Simulation summary

Task: estimate the r2SCAN meta-GGA result for CuCaN (space group No. 123).
Answer: 3d-projected local density of states at the Fermi level per eV per calcium atom 0.10, 3d-projected local density of states at the Fermi level per eV per copper atom 0.11 and 2p-projected local density of states at the Fermi level per eV per nitrogen atom 0.16

Task: estimate the r2SCAN meta-GGA result for the 151Eu Mössbauer spectrum of EuNaP$_{2}$S$_{6}$ (space group No. 2).
Answer: δ$_{IS}$ (Eu, rel. to EuF$_{3}$) -4.8 mm/s

Q: What does r²SCAN+rVV10 give for BiSr$_{4}$SbO (space group No. 63)?
A: The elastic constant C$_{11}$ is 94.2 GPa, the elastic constant C$_{12}$ is 24.1 GPa, the elastic constant C$_{13}$ is 21.7 GPa, the elastic constant C$_{22}$ is 73.0 GPa, the elastic constant C$_{23}$ is 23.2 GPa and the elastic constant C$_{33}$ is 94.0 GPa.

Q: What does r²SCAN+rVV10 give for CdCaCl$_{4}$ (space group No. 10)?
A: The hole effective mass at 4° from the normal to the ab plane is 2.0 m_0, the hole eff. mass (b direction) is 6.4 m_0 and the valence-band hole effective mass at an angle of 4° to a is 6.7 m_0.